Simulation summary

Within r2SCAN+rVV10, a short-circuited capacitor of (100)-oriented tetragonal Hf$_{0.5}$Zr$_{0.5}$O$_2$ (space group P42/nmc) with (110)-oriented molybdenum electrodes (8 cation planes thick, ordered alloy, clamped to the polar phase's lattice, pseudocubic indices, fourfold axis in the plane along the polar phase's long axis, bcc Mo strained to fit the film, abrupt single-domain model) (remark: not checked against measurements) is found to have an out-of-plane electric field in the film (magnitude) of 0.1 MV/cm.
Within r²SCAN, one added water molecule (whole or as two hydroxyls) in amorphous In-Ga-Zn oxide (In:Ga:Zn = 1:3:2) (at a site beside a void where it rests at charge 0 as two hydroxyls, with O bonded to Zn at 2.03 Å, Zn at 2.07 Å, In at 2.17 Å, and O bonded to Zn at 1.98 Å, Ga at 2.03 Å) (remark: a learned potential made the glass; not checked against measurements, and a related check on crystals missed; one site in one model; includes a lasting rearrangement of the glass) is found to have an energy as two hydroxyls less that as the whole molecule of -0.39 eV.
the gas-phase DEA pathway from La(NH$_2$)$_2$ to the fragment anion NH$_2$⁻ and its neutral counterpart La(NH$_2$) was studied in B2GP-PLYP-D3(BJ)//ωB97X-D3(BJ) (remark: not checked against measurements), where its thermochemical threshold energy at 0 K equals 3.17 eV.
Al on Hf's site paired with one Hf vacancy in HfAl (Cmcm) was studied in RPBE (remark: the same calculation in r2SCAN missed its lab check on diffusion in compounds; its lowest form is Al vacancy plus 2 × Al on Hf's site; a lower path may exist), where its migration barrier (along c) equals 1.67 eV, its activation energy of diffusion, formation plus migration (along c, stoichiometric crystal at 300 °C) equals 5.28 eV and its migration barrier counted from the lowest metastable state on its path (along c) equals 1.59 eV.
Within GGA-PBEsol, an isolated Cu adatom on Ti(0001) under 3% biaxial tensile strain is found to have a distance to the nearest Ti atom (at the easiest hop's saddle) of 2.49 Å, a height above the clean surface's outermost atom (at the easiest hop's saddle) of 1.79 Å and a magnitude of its Hirshfeld spin moment (at the easiest hop's saddle) of 0.03 μB.
Within ωB97M-V//ωB97X-D3(BJ), gaseous CHCHO (remark: not checked against measurements; a species has a lower, rearranged form) is found to have an adiabatic electron affinity of 1.76 eV.
Tris(dimethylamino)(methyl)silane adsorbed on clean (100)-oriented TiN surface (surface cell area 1.16 nm²) was studied in transition-state theory on r2SCAN+rVV10 (remark: not checked against measurements), where its Arrhenius activation energy of molecular desorption (250 °C) equals 1.19 eV, its log10 of the prefactor of molecular desorption in s⁻¹ (250 °C) equals 21.2, its log10 of the rate constant of molecular desorption in s⁻¹ (150 °C) equals 7.0, its log10 of the rate constant of molecular desorption in s⁻¹ (250 °C) equals 9.8, its log10 of the rate constant of molecular desorption in s⁻¹ (350 °C) equals 11.6 and its log10 of the rate constant of molecular desorption in s⁻¹ (450 °C) equals 12.9.
HBr adsorbed on the Si-terminated Mo$_5$Si$_3$(110) surface was studied in r2SCAN+rVV10//rev-vdW-DF2 (remark: the same calculation in rev-vdW-DF2 missed its lab check on binding energies), where its harmonic free energy of adsorption at 10 Pa (200 °C) equals 0.68 eV, its harmonic free energy of adsorption at 10 Pa (300 °C) equals 0.89 eV and its harmonic free energy of adsorption at 10 Pa (400 °C) equals 1.09 eV.
An O atom (bonded to 2 Si at 1.58 to 1.82 Å with an angle of 89°; 2.4 Å from the defect's centre; 2.3 Å into the amorphous SiO2 from the interface) at interstitial O (charge -2; 4.1 Å into the amorphous SiO2 from the interface) in a stack of amorphous SiO$_2$ with an orthorhombic HfO$_2$(100) overlayer was studied in PBEsol ΔSCF on HSE06 geometries (remark: atoms' shifts narrowly missed their lab check; one small model of the interface; atoms move off their sites; includes this model's interface dipole; not converged with the cell's size), where its core-level O 1s binding-energy shift (relative to the mean line inside the orthorhombic HfO2 without the defect) equals -1.13 eV and its initial-state part of the O 1s shift (relative to the mean line inside the orthorhombic HfO2 without the defect) equals -2.30 eV.
FE Hf$_{0.5}$Zr$_{0.5}$O$_2$(001) (Pca2_1) between (001)-oriented tungsten plates with no voltage across them (8 cation planes thick, ordered alloy, bcc W strained to fit the film, abrupt single-domain model, polarization counted from cubic fluorite, at the interface that the polarization points toward) was studied in r2SCAN+rVV10 (remark: not checked against measurements; the electrode is strained by up to 5.2%), where its areal density of contacts from the film's Hf to the electrode's W equals 15.1 per nm², its shortest length of contacts from the film's Hf to the electrode's W equals 2.93 Å and its mean length of contacts from the film's Hf to the electrode's W equals 3.35 Å.
A recoiling O atom in SiO2 (α-quartz structure, bonded to 2 Si, 180-atom cell at 0 K, kicked about 3° off [11-20], 22° from pointing at a bonded neighbour, on a line that passes 0.3 Å from the O atom 4.9 Å ahead, one trajectory after a recoil of 39.1 eV) was studied in RPBE on r2SCAN geometries (remark: not checked against measurements), where its energy stored in the relaxed damage equals 5.98 eV.
An In atom (bonded to 5 O; to 6 O without the defect; 2.45 Å from the defect) at an O vacancy (charge 0; the missing O was bonded to 3 In and 1 Ga; nearest metals Ga at 1.6 Å, In at 1.9 Å, In at 2.4 Å, In at 2.5 Å and In at 3.7 Å) in amorphous InGaO_x (In/Ga = 3/1) was studied in HSE06 on r2SCAN geometries (remark: such values missed their lab check, which had only other elements; a learned potential made the glass), where its quadrupole coupling C_Q of ¹¹⁵In equals 312 MHz.
Within rev-vdW-DF2, Ir(CH$_2$CHCH$_2$)(CO)$_3$* on Ir(111) (remark: a bond is so stretched that an adsorbate may be little more than its pieces; a ligand is bound by another atom than usual; some starts fell apart, so it may be short-lived) is found to have a shortest bond from adsorbate Ir to surface Ir of 2.68 Å, a shortest bond from adsorbate C to surface Ir of 1.95 Å, a longest Ir-C bond length within the adsorbate of 2.26 Å, a longest C-C bond length within the adsorbate of 1.43 Å and a longest C-O bond length within the adsorbate of 1.24 Å.
Within HSE06-D3(BJ)//r2SCAN+rVV10, the reaction Al(CH3)3(g) + H* → Al(CH3)2* + CH4(g) (exchange with a surface group; the molecule's C atom bonds to the surface group's H atom, and the rest of the molecule stays on the surface) at a surface P atom on H-covered GaP(001)-2×2 (one hydrogen bonded to each dimer, in-plane cell area 1.18 nm²) (remark: not checked against measurements) is found to have an activation barrier (from the adsorbed state) of 0.88 eV, a transition-state energy (relative to the separated reactants) of -0.35 eV and a reverse barrier (from the adsorbed products) of 0.96 eV.
Within PW6B95-D3(BJ)//ωB97X-D3(BJ), the gas-phase addition RuO4 + CH3OH → RuO2(OHCH2O)(OH) (remark: not checked against measurements) is found to have a reaction enthalpy at 298 K of -214.1 kJ/mol.
the gas-phase electron-impact dissociative ionization e + HfF$_2$(OH) → HfF$_2$⁺ + OH + 2e was studied in CCSD(T)//ωB97X-D3(BJ) (remark: not checked against measurements), where its thermochemical threshold energy at 0 K equals 13.27 eV.
Within ωB97M-V//ωB97X-D3(BJ), gaseous Sn(acac) (name: (acetylacetonato)tin) (remark: a ground state's spin is unsure) is found to have a change in the anion's energy on relaxing from the neutral's geometry of -0.32 eV.
Within LAK on r2SCAN geometries, an O atom (bonded to 2 Ga and 1 Zn; 3.09 Å from the defect) at interstitial H (charge -1; as H on metal; nearest metals In at 1.8 Å, Ga at 2.7 Å, Zn at 2.8 Å, Ga at 3.1 Å and In at 3.3 Å) in underdense amorphous InGaZnO$_4$ of density 4.75 g/cm³ (remark: such values missed their lab check; a learned potential made the glass; usually not the lowest form at this charge) is found to have a quadrupole coupling C_Q of ¹⁷O of 3.88 MHz.
The reaction SiH2Cl* → SiH2* + Cl* (decomposition of an adsorbed fragment; the group's Cl moves to a surface Si atom that is three or more bonds from its site, and its Si atom bonds to a surface Si atom that is two bonds from its site) at the two atoms of one dimer (Si-SiH2Cl and Si-Cl) on otherwise clean Si(001)-2×1 with one Ge atom in the nearest like top site not bonded to the site (2.36 nm² supercell) was studied in transition-state theory on RPBE//r2SCAN+rVV10 (remark: r2SCAN+rVV10 missed its lab check on barriers; the path was followed in a higher electronic state), where its log10 of the rate constant of crossing the barrier in s⁻¹ (400 °C) equals 5.1, its log10 of the rate constant of crossing the barrier in s⁻¹ (600 °C) equals 6.7, its log10 of the rate constant of crossing the barrier in s⁻¹ (800 °C) equals 7.7 and its log10 of the rate constant of crossing the barrier in s⁻¹ (1000 °C) equals 8.4.
the aqueous cleavage of the Si-O bond of Si(OH)3-OGa(OH)2(H2O) (a cluster model of a silicate of Ga) by HF (3 further explicit waters, etchant at 1 mol/L, associative path) was studied in LC-ωPBE-D3(BJ)/SMD//B3LYP-D4 (remark: this method missed its lab check; the metal has fewer neighbors than in many solids, so may react far more easily than its film; the metal may hold too few waters; forms with a further bridge, which can be much lower, were left out), where its Gibbs energy barrier at 25 °C (largest rise from the reactants or any minimum reached first) equals 50.8 kJ/mol and its log10 of the Eyring rate per bond in s⁻¹ (25 °C, 1 mol/L of etchant) equals 3.9.
Within PBE0-D3(BJ) on r2SCAN+rVV10 geometries, one CH4 molecule in amorphous SiO$_2$ containing one OH for every six silicon atoms (simulated as Si$_{36}$O$_{75}$H$_6$) (lowest-energy site in one cell, centered 3.3 Å from the nearest atom of the pristine glass, shortest contact H–O 2.73 Å) (remark: not checked against measurements; the glass is a bond-switching model) is found to have a solution energy (from the free gas, negative if bound) of -0.39 eV.
Within r2SCAN+rVV10, the reaction Si-H + H2O → Si-OH + H2 of one molecule with one Si-H bond in amorphous hydrogenated silicon carbonitride (a-SiCN:H) containing 21 at.% hydrogen (Si$_{46}$N$_{32}$C$_{26}$H$_{28}$ model) (scissile bond 1.49 Å, one site picked for a low-lying TS, Si reaction center bound to 1 H, 1 N and 2 C, departing H bound to 1 Si) (remark: barely checked against measurements; the glass is a bond-switching model; other bonds change too; this glass's gap and easiest reactions may be those of defects; probably about 0.2 eV too low, to judge by coupled cluster on molecules) is found to have a transition-state energy (relative to the free gas and the empty glass) of 0.89 eV and an activation barrier (from the molecule's lowest state beside the bond) of 1.75 eV.
the N-transfer step from adsorbed NBN to the Rh(211) surface, NBN* → BN* + N* was studied in harmonic transition-state theory on optB88-vdW//rev-vdW-DF2 (remark: the same calculation in rev-vdW-DF2 missed its lab check on barriers; the barrier may be too low, as DFT didn't follow the whole path), where its log10 of the forward rate constant in s⁻¹ (200 °C) equals 6.0, its log10 of the forward rate constant in s⁻¹ (300 °C) equals 7.2, its log10 of the forward rate constant in s⁻¹ (400 °C) equals 8.1 and its log10 of the backward rate constant in s⁻¹ (300 °C, per site at unit coverages) equals 2.6.
TiCl$_4$ adsorbed on hydroxylated monoclinic HfO$_2$(001) with 7.6 × 10¹⁴ bridging OH per cm² (molecular adsorption, coverage 0.95 nm⁻²) was studied in HSE06-D3//r2SCAN+rVV10 (remark: not checked against measurements), where its adsorption energy (negative if bound) equals -2.40 eV.
Within HSE, V$_\text{Si}$ in sinoite (Si$_2$N$_2$O) (total spin moment of 0 μB in the 0 charge state and 1 μB in the -1 charge state, with a metastable structure in the 0 charge state) (remark: a lower electronic state was found; one charge is never the lowest (negative U); such values missed their lab check) is found to have a relaxation energy (charge 0, from the geometry of charge -1) of 1.36 eV and a relaxation energy (charge -1, from the geometry of charge 0) of 1.67 eV.
Within optB88-vdW//rev-vdW-DF2, the elementary step N$_2$* → 2N* on Mo(110) with a Si precoverage of 16.9 × 10¹⁴ atoms/cm² (supercell area of 1.12 nm²) (remark: the same calculation in rev-vdW-DF2 missed its lab check on clean surfaces' barriers; the barrier may be too high, as the path starts above the reactants' lowest state; a lower path, on which other bonds change too, may exist; it binds differently on the clean surface) is found to have an energy of the transition state less that on the clean surface, both relative to the gas of 2.14 eV.
Within PW6B95-D3(BJ)//ωB97X-D3(BJ), the gas-phase reaction MoO2Br2 + Si(NH2)4 → MoO2(NHSi(NH2)3)Br + HBr (second reactant: a molecular model of an amino group; surface modeled: silicon nitride) (remark: not checked against measurements; the saddle lies below the separated products; another of the model's groups binds in the highest saddle, which may lie too low) is found to have an activation enthalpy at 298 K (from separated reactants, singlet path) of -6.6 kJ/mol.
The reaction HF(g) → HF(surface, split or whole) on rearranged form of fluorinated wurtzite ZnO(10-10), with F, after adsorbing 0.7 HF per nm² (1.34 nm² cell) was studied in r2SCAN+rVV10 (remark: not checked against measurements; a rebuilt layer, which a real surface needn't reach), where its mean reaction energy (from zero up to this coverage) equals -1.58 eV.
NbSi$_2$(10$\bar{1}$2) surface (#181) (outer planes as cut: Nb/Nb/Si/Si at depths of 0.0/0.4/0.5/0.8 Å) was studied in RPBE//rev-vdW-DF2 (remark: not checked against measurements), where its surface energy (at mid-range chemical potentials) equals 2.5 J/m2.
Na-for-Ta substitution in amorphous Cu$_{50}$Ta$_{50}$ (mean of the per-site values) was studied in r²SCAN (remark: not checked against measurements; a learned potential made the glass; only 2 sites gave a value), where its substitution energy (against bulk Na and bulk Ta) equals 2.61 eV.
Within HSE06 on r2SCAN geometries (VASP), nitrogen occupying the silicon site at a fault with the (4,1) stacking sequence on the (0001) plane of SiC (#186) (4H polytype, Zhdanov notation read towards the Si face, charge state +1, referenced to its bulk cubic site on the lower-energy side of the polar fault) (remark: not checked against measurements; uncertain by about 0.005 eV from the potential step across the fault) is found to have a site energy (0.3 Å from the fault's middle towards the cation face, in cubic stacking) of 0.130 eV, a site energy (2.2 Å from the fault's middle towards the anion face, in cubic stacking) of 0.057 eV and a site energy (4.7 Å from the fault's middle towards the anion face, in cubic stacking) of -0.019 eV.
Within ωB97M-V/SMD//B3LYP-D4, the first transition state in the aqueous cleavage of the In-O bond of In(OH)2(H2O)-OSi(OH)3 (a cluster model of a silicate of In) by F⁻ (3 further explicit waters, etchant at 1 mol/L, a path on which the metal first binds the new group; at this point: In-F forms) is found to have a In-O Wiberg bond order (bond to the leaving group) of 0.52, an intrinsic atomic orbital charge on the central In of 1.60 e, an intrinsic atomic orbital charge on the leaving O of -1.08 e and a In-F Wiberg bond order (forming bond) of 0.09.